DFT results

According to r2SCAN+rVV10, the reaction O2 → O* + O* (dissociative adsorption) on pristine Pt(111) surface (1.07 nm² cell) has a O-O distance at the transition state (a bond that the reaction breaks) of 1.93 Å and a lower bound on the transition state's imaginary frequency of 557 cm-1.